Computed values

the Σ59 (553)[1-10] symmetric tilt grain boundary in rock-salt TiN was studied in DFT-PBEsol (remark: not checked against measurements), where its work of separation equals 3.72 J m-2.